Calculated properties

amorphous Si3N4 with 4.3 NH2 and 4.3 NH per nm², reaction C2H3O2* + H* → AcOH at a full inhibitor layer of acetic acid (bound by AcOH + NH2* → C2H3O2* + NH3; 4.3 per nm²), 1.16 nm² cell by r2SCAN+rVV10 (remark: this method missed its lab check on layers' densities and losses; a higher saddle may lie on the way; its edge-sharing tetrahedra may be unusually reactive; one patch of a glass that a learned potential made; the saddle may be that of another motion; the slab has a lower form) → E_a 2.13 eV
Sn-doped InAs (F-43m, 2.8×10²⁰ cm⁻³, 1.56% of In sites substituted), ordered neutral dopants, r2SCAN+rVV10 lattice parameters of the pristine host, spin-orbit coupling neglected by r²SCAN (remark: not checked against measurements) → E_F − E_C (rigid-band approximation, undoped host at the same electron concentration) 1.201 eV, g(E_F) of the undoped host in the rigid-band model at equal electron concentration 1.8e+21 per eV per cm³